- BaNdGaO4 (#19), missing Nd atom (VNd): r2SCAN with HSE06 band edges no-phonon line energy for electron trapping by the defect in charge state -2 3.68 eV, lattice relaxation energy for electron capture by the -2 charge state 1.41 eV, mean phonon energy ħω for electron capture at q = -2 50 meV, Huang–Rhys factor (lower bound) for electron capture in the -2 charge state 28.4, classical energy barrier to non-radiative electron capture by the defect in charge state -2 0.91 eV, luminescence band maximum for radiative capture of an electron by the defect with charge -2 2.27 eV
- V2CAs MAX phase, (0001)-oriented surface, outermost layer a half layer of As, subsurface V: r2SCAN electron work function 5.46 eV